DFT results

isolated neutral Ge–Re atom pair, lowest-lying state found, measured from the free-atom dissociation limit | scalar-relativistic MP2 (remark: not checked against measurements; lacks spin-orbit coupling, which matters here) | interaction energy at a separation of 2 Å -1.136 eV | interaction energy at a separation of 2.2 Å -1.848 eV
Si(110)-H surface, reaction GaCl3(g) + H* → GaCl2* + HCl(g) (exchange with a surface group; the two bonds swap partners) at a surface Si atom, 1.25 nm² supercell | HSE06-D3(BJ)//r²SCAN+rVV10 (remark: not checked against measurements; other bonds change too) | energy change on going from the separated reactants to the separated products 0.07 eV | energy of reaction from isolated reactants to adsorbed products, before any product desorbs -0.18 eV | desorption energy of the gaseous product 0.24 eV
gaseous AsMe⁻, anion of: methylarsenic | ωB97M-V//ωB97X-D3(BJ) | spin multiplicity of the ground state 2
gaseous CHBr3, name: tribromomethane | B2GP-PLYP-D3(BJ)//ωB97X-D3(BJ) (remark: not checked against measurements) | adiabatic ionisation energy to the rearranged cation 10.07 eV | adiabatic EA 1.08 eV | vertical detachment energy (VDE) of the anion 2.92 eV
As(OEt)3 adsorbed on bare Cu(111), coverage 0.67 per nm², intact | r²SCAN+rVV10 (remark: at best metastable, as a reacted form is lower in r2SCAN+rVV10) | net Bader charge of the adsorbate 0.01 e | ΔΦ -0.84 eV
amorphous InGaZnO4, Ga atom (bonded to 4 O; 3.81 Å from the defect) at an O vacancy holding two H (charge 0; as two H on metals; the missing O was bonded to 1 Ga and 2 Zn; nearest metals Zn at 1.5 Å, Zn at 2.7 Å, Zn at 2.8 Å, Zn at 3.5 Å and Ga at 3.5 Å) | r²SCAN (remark: not checked against measurements; a learned potential made the glass; the structure isn't a minimum in HSE06; includes a lasting rearrangement of the glass; with the core hole its sign may differ) | initial-state Ga 1s binding energy relative to the average for gallium in the defect-free film 0.03 eV | Ga 1s binding energy shift in the initial-state approximation, relative to the same atom without the defect 0.34 eV
reaction Al(CH3)2(Cp)* → Al(CH3)2* + (Cp)* on Al-terminated Al3Ta(110) | harmonic transition-state theory on optB88-vdW//rev-vdW-DF2 (remark: the same calculation in rev-vdW-DF2 missed its lab check on barriers; the barrier may be far too high, as the path may not begin at the reactant's lowest pose) | log10 of the forward rate coefficient in s⁻¹ at 200 °C 9.9 | log10 of the forward rate coefficient in s⁻¹ at 300 °C 10.5 | log10 of the forward rate coefficient in s⁻¹ at 400 °C 11.0 | log10(k_rev/s⁻¹) at 300 °C, per site at unit coverages 9.0 | log₁₀ of the surface reaction probability per collision from the gas phase at 300 °C 0.0
khatyrkite (Al2Cu), point defect Nb_Cu | GGA-PBEsol (remark: not checked against measurements) | trace of the relaxation volume tensor 13.9 Å^3 | slope of the defect formation energy versus biaxial strain in the (001) plane (tensile positive) -109 meV/% | formation energy change per unit tensile strain under [100] uniaxial stress -36 meV/%
gaseous SiOF, name: fluorooxosilicon | r²SCAN-D4//ωB97X-D3(BJ) (remark: not checked against measurements) | vertical IP 10.97 eV | E(neutral) − E(anion) with both at the neutral equilibrium geometry 2.36 eV | adiabatic EA 2.69 eV | vertical detachment energy (VDE) of the anion 2.97 eV
an isolated pair of neutral Ta and Pt atoms, lowest electronic state found, relative to the separate atoms | scalar-relativistic PBE0 (remark: not checked against measurements; lacks spin-orbit coupling, which matters here) | interaction energy at a separation of 1.1 Å 175.2 eV | interaction energy at a separation of 1.2 Å 106.5 eV | interaction energy at a separation of 1.3 Å 64.24 eV | interaction energy at a separation of 1.4 Å 37.82 eV | interaction energy at a separation of 1.5 Å 21.16 eV | interaction energy at a separation of 1.6 Å 10.71 eV
hydrogen interstitial (H_i) in a-In-Ga-Zn-O with In:Ga:Zn = 1:3:6, mean across sites | HISS + transition-state theory with r²SCAN prefactors (remark: a learned potential made the glass; not checked against measurements; in r2SCAN it would probably ionise first at some sites) | log10 of the jump rate in Hz at 100 °C, lowest-barrier H hop between metal neighbours, charge state -1 1.9 | log10 of the jump rate in Hz at 250 °C, lowest-barrier H hop between metal neighbours, charge state -1 5.1 | log10 of the jump rate in Hz at 400 °C, lowest-barrier H hop between metal neighbours, charge state -1 6.8
Pd at the Σ3 (111)[1-10] symmetric tilt grain boundary in bcc Mo, one solute atom per 0.69 nm² | r²SCAN (remark: not checked against measurements) | solute segregation energy at the fracture surface, lowest-energy site of both surfaces, relative to a substitutional site in bulk Mo (negative means attraction to the surface) -1.70 eV
bare Ru(0001), surface Ru atom (bonded to 9 Ru, and to 2 C and Ru of the adsorbate; 0.1 Å above the adsorbate-free surface's top heavy atom) beside intact adsorbed (benzene)(1,3-cyclohexadiene)ruthenium, coverage 0.99 per nm² | PBEsol ΔSCF on r²SCAN+rVV10 geometries (remark: its lab check passed, but had no case like this; partly dissociated, with a bond stretched by over 18%; at best metastable, as a reacted form is lower) | Fermi-referenced Ru 3d5/2 XPS binding energy calibrated to a single measured peak 279.78 eV | Ru 3d5/2 binding energy shift relative to the substrate peak -0.21 eV
bromellite (BeO), H_i-F_O complex, charge 0, atom: O with 4 Be at 1.63 to 1.67 Å, 2.7 Å from the defect | PBEsol ΔSCF on r²SCAN geometries (remark: such values missed their lab check) | ΔBE(O 1s) vs. defect-free bulk 0.17 eV
Σ19 (532)[-111] symmetric tilt grain boundary in CsCl-type IrAl | r²SCAN (remark: may depend on the cell's size) | maximum interstitial hole radius (hole center to nearest nucleus) 2.15 Å
gas-phase reaction Pb(OMe)4 → Pb(OMe)3 + OMe | ωB97M(2)//PBE0-D3(BJ) (remark: not checked against measurements) | bond-breaking enthalpy at 298 K 186.2 kJ mol⁻¹
amorphous Ta2O5 surface with an OH density of 4.7 nm⁻², MoCl5 adsorbed on a full inhibitor layer of acetic acid (bound by AcOH + OH* → C2H3O2* + H2O; 3.9 per nm²), surface cell area 1.27 nm² | transition-state theory on r²SCAN+rVV10 (remark: not checked against measurements; one patch of a glass that a learned potential made; the slab has a lower form; with estimated vibrations) | molecular desorption activation energy from the local Arrhenius slope at 400 °C 1.31 eV | log₁₀ of the Arrhenius prefactor for desorption of the intact molecule, in s⁻¹, at 400 °C 16.9 | log10[k_des,mol (s⁻¹)] at 250 °C 4.2 | log10[k_des,mol (s⁻¹)] at 400 °C 7.1 | log10[k_des,mol (s⁻¹)] at 550 °C 8.9
SiH4 adsorbed on the clean GaN(10-10) surface, molecularly adsorbed at 1.01 per nm² | RPA+rSE@PBEsol//r²SCAN+rVV10 (remark: not checked against measurements; at best metastable, as a reacted form is lower in r2SCAN+rVV10) | adsorption energy (negative if bound) -0.42 eV
(0001) surface of fluorinated α-Al2O3, 15.3 F atoms/nm², reaction Al* + 3 F* + SiBr4(g) → Al vacancy + AlF2Br(g) + SiFBr3(g) at a top Al atom (originally bonded to 3 O and 3 F), 1.37 nm² supercell | HSE06-D3(BJ)//r²SCAN+rVV10 (remark: r2SCAN+rVV10 missed its lab check on which materials etch) | overall energy of reaction per atom etched 4.34 eV
dissociative ionization channel e⁻ + V(SiH3)3 → V(SiH3)2⁺ + SiH3 + 2e⁻ (gas phase, rearranged cation) | PBE0-D3(BJ)//ωB97X-D3(BJ) (remark: not checked against measurements) | 0 K thermochemical threshold energy 7.32 eV
gaseous RuCl2Br2, name: dibromodichlororuthenium | binary-encounter-Bethe (BEB) theory on Hartree-Fock orbitals with an ωB97M-V threshold (remark: not checked against measurements; Hartree-Fock's electronic state may differ from DFT's) | peak electron-impact TICS 17.3 Å² | energy of the electron-impact ionisation cross-section maximum 72 eV
splitting of the Ge-H bond of the SiGe model compound Ge(SiH3)3-H by the F⁻ anion in water, with 3 extra water molecules treated explicitly, 1 mol L⁻¹ etchant, direct pathway involving no adduct | ωB97M-V/SMD//B3LYP-D4 (remark: this method missed its lab check; a lower path may exist; ωB97M-V's barriers for Ge and SiGe are far above those from measured etch rates) | maximum Gibbs energy rise from the reactants or any minimum to a later transition state at 25 °C 182.0 kJ mol⁻¹ | log10(k_Eyring/s⁻¹) per bond at 25 °C with 1 mol/L etchant -19.1 | base-10 logarithm of the second-order rate constant per bond in L/(mol·s) from the Eyring equation at 25 °C and infinite dilution -19.1
yttrium-doped wurtzite GaN (25% of cation sites), σ = 0, monodomain, single SQS configuration, Ga36Y12N48 | r²SCAN+rVV10 (remark: this method missed its lab check) | piezoelectric charge coefficient (d33) 11.4 pm/V | piezoelectric charge coefficient (d31) -5.1 pm/V | piezoelectric charge coefficient (d15) -5.3 pm/V | d33,f (clamped film, along c) 6.67 pm/V
amorphous SiO2 (low density), one N2 molecule | PBE0-D3(BJ) on r²SCAN+rVV10 geometries (remark: not checked against measurements; the glass is a bond-switching model) | energy of solution at the energetically preferred site (w.r.t. the free gas, negative means bound, median of 5 model cells) -0.26 eV